First-principles data

Co6TiSi2 (cobalt titanium silicide) in No. 174, at p = 9 GPa; DFT (PBEsol); mean density of states in a window of roughly ±0.2 eV centred on E_F 1.034 states/eV per atom
FeNiSi2 (iron nickel silicide) in No. 4, -4.5% biaxial strain in (001), no Poisson relaxation; DFT (PBE); total energy per atom referenced to zero strain 80.41 meV per atom; mean biaxial stress (tension positive) -28.78 GPa
germanium monoselenide, freestanding sheet, keeping the GeS lattice; revPBE; E_vac − E_VBM 4.10 eV
ordered CdSe0.5Te0.5 in No. 115; DFT (PBE); G_VRH 13.58 GPa; aggregate Young's modulus Y (VRH) 36.59 GPa; C11 62.60 GPa; C12 23.43 GPa; C13 34.29 GPa
C15 CaAl2 in Fd-3m; DFT (PBEsol); frequency of the lowest Γ-point optical mode (negative values denote imaginary frequencies) 183.7 1/cm
Zr3TiO8 in P-4m2, at 6 GPa; DFT (PBEsol); average volume per atom 10.4 Å³/atom
AlPbS2F in No. 123, sheared by +2.25% between the [001] and [100] axes; PBE+D3 (remark: doubtful; without LO-TO splitting); highest-frequency Γ mode without LO–TO splitting 400 1/cm
Ru4Ge3Sn in R3; DFT (PBE); average volume per atom 15.4 Å³/atom